First-principles data

- cubic Y2O3 in Ia-3, Cu on Y's site, charge -2, on the Y site with 6 O at 2.25 to 2.33 Å, atom: O with 1 Cu at 1.90 Å and 3 Y at 2.24 to 2.33 Å, 1.9 Å from the defect: r2SCAN ΔSCF (remark: such values missed their lab check) core-level O 1s binding-energy shift (relative to the perfect crystal) -0.38 eV, initial-state part of the O 1s shift (relative to the perfect crystal) -0.30 eV, final-state (screening) part of the O 1s shift (relative to the perfect crystal) -0.08 eV
- amorphous In-Zn oxide (In:Zn = 1:1), O atom (bonded to 2 In and 1 Zn; 1.80 Å from the defect) at an O vacancy with one H 4.2 Å away (charge +1; as H on metal; the missing O was bonded to 3 In and 1 Zn; the metals nearest to the vacant site are In at 2.0 Å, In at 2.3 Å, In at 2.5 Å, Zn at 2.6 Å and Zn at 2.6 Å): LAK on r2SCAN geometries (remark: such values missed their lab check; a learned potential made the glass) quadrupole coupling C_Q of ¹⁷O 3.87 MHz